| formula | symmetry | method | remark | γ_surf [J/m2] |
|---|---|---|---|---|
| Li2MgZnAs2(102) slab | I-42d | DFT-r2SCAN | - | 0.7 |
| CsTaP2(100) slab | C2/c | DFT-r2SCAN | - | 0.2 |
| RhCuGa2(101) slab | P4_222 | r2SCAN+rVV10 | - | 1.5 |
| AgInAl2As2S2(001) slab | P-4m2 | r2SCAN+rVV10 | may be polar | 1.2 |